DFT results

* MoAs₂ (P6₃/mmc), in the CrAs₂ lattice: DFT (PBEsol) (remark: without LO-TO splitting) highest optical phonon frequency at Γ 433 cm-1